Calculated properties

DFT-r2SCAN run on (111)-oriented Li2Cu7V3Te12 surface (space group Cmm2, no. 35) (remark: may be polar) finished: specific surface energy = 0.39 J/m²
DFT-r2SCAN run on Ba4Bi2Cd2O10(O2) (space group Cm), (100) surface (remark: may be polar) finished: specific surface energy = 0.85 J/m²
DFT-r2SCAN run on (111)-oriented MgPdSn surface (space group Pnma, no. 62) finished: specific surface energy = 0.85 J/m²
DFT-r2SCAN run on (11-20)-oriented GaGeP surface (space group P3m1, no. 156) finished: specific surface energy = 0.98 J/m²